DFT results

With DFT (PBEsol), we obtain for TaRuNiAl (P4mm) a formation energy per atom of -0.5 eV atom⁻¹.